We ran r2SCAN+rVV10 on monoclinic Hf$_{0.5}$Zr$_{0.5}$O$_2$, space group P21/c, with Ti substituted on 12.5% of the cation sublattice (epitaxially strained to the (111) plane of the polar phase at +2% biaxial strain, in its own lowest-energy orientation, single Hf$_{14}$Zr$_{14}$Ti$_4$O$_{64}$ SQS) and found that its effective coordination number of Ti is 6.1, its mean bond length of Ti is 2.024 Å, its effective coordination number of Hf is 6.7, its mean bond length of Hf is 2.122 Å, its effective coordination number of Zr is 6.7 and its mean bond length of Zr is 2.133 Å.
When perovskite SrTiO3 with 2 Er for Ti and 1 O vacancy in 8 formula units (lowest arrangement found, stress-free, space group P1) is calculated with r2SCAN+rVV10 (remark: not checked against measurements), the effective coordination number of Ti is 5, the largest displacement of Ti from its ideal site is 0.21 Å, the mean bond length of Er is 2.181 Å, the shortest bond of Er is 2.121 Å, the effective coordination number of Er is 5.9 and the largest displacement of Er from its ideal site is 0.14 Å.